First-principles data

Calculations on the (010) surface plane of W2MoN3 (#8) (slab thickness = 5.7 Å) with r2SCAN+D3(BJ)-ATM yield a DOS within ~0.2 eV of E_F of 0.287 states/eV per atom. With PBEsol, we obtain for the point defect Pb_{Bi} in NiAs-type platinum monobismuthide (1-in-16 replacement) a DOS within ~0.4 eV of E_F of 0.461 states/eV per atom. Calculations on orthorhombic Sb2Se3 (Pnma) with rev-vdW-DF2 yield a formation enthalpy of -0.3 eV atom⁻¹. Measurements on it find a formation enthalpy of -128.7 kJ/mol (298.15 K). With MACE-MPA-0 (machine-learned potential), we obtain for the point defect Va_{As}× (next to 3 Al and 1 Ga) in CuPt-ordered Ga0.5Al0.5As (64 atoms per supercell, pure elements as reference) a formation energy E_f of 3.1 eV. Calculations on AuMg3 (#194) with WC yield a theoretical E_gap of 0.0 eV. Calculations on a neutral Te vacancy in wurtzite HgTe (P63mc) (36-atom cell) with PBEsol yield a theoretical occupied-unoccupied gap of 0.100 eV. With PBE, we obtain for the point defect Va_{O}× (site 4 of 4) in ordered Ge0.25Si0.75O2 (#5) (24 atoms per supercell, pure elements as reference) (remark: doubtful: it includes the strain energy of another functional's geometry) a formation energy E_f of 4.8 eV. Calculations on the point defect Cd_{Ga} (next to 1 As and 3 Sb) in InGa2SbAs2 (#156) (25% Cd-doped) with PBEsol yield a DOS within ~0.4 eV of E_F of 0.159 states/eV per atom. Calculations on the (100) surface plane of BeCdSn2P4 (#82) (slab thickness = 5.7 Å) with HSE06@PBE yield a theoretical E_gap of 1.5 eV. Calculations on MnSiSb2 (P3m1) with LDA yield a net spin moment of 0.8 μB/atom. With PBEsol, we obtain for the (110) surface plane of MnCoNi2 (#216) (slab thickness = 5.9 Å) an average nearest-neighbour interatomic distance of 2.363 Å, a slab thickness d between the centres of the outermost atoms of 4.202 Å and a closest atom–atom distance of 2.299 Å. With LDA, we obtain for TeSe11 (#5) (remark: doubtful: it includes the strain energy of another functional's geometry) a ΔH_mix from the P3121 end members Te and Se of 0.411 meV atom⁻¹.